| compound | case | theory | remark | log10 of the uptake rate on Mo(110) over that on Si3N4 (150 °C) | log10 of the uptake rate on Mo(110) over that on Si3N4 (250 °C) | log10 of the uptake rate on Mo(110) over that on Si3N4 (350 °C) |
|---|---|---|---|---|---|---|
| bare Mo(110) versus amorphous Si3N4 with 4.3 NH2 and 4.3 NH per nm² | initial uptake of tricarbonyl(cycloheptatriene)molybdenum after the inhibitor pyridine (100 Pa; a layer with a one-molecule gap in each cell wherever it stays), precursor at 10 Pa | transition-state theory on rev-vdW-DF2//r2SCAN+rVV10 (no better than guessing on published processes) | this method missed its lab check on sticking probabilities; first steps on ideal surfaces, not a film's selectivity; one patch of a glass that a learned potential made; the slab has a lower form; this approach missed its lab check on selectivity; uptake on Mo(110) is rough | -2.7 | -2.5 | -2.4 |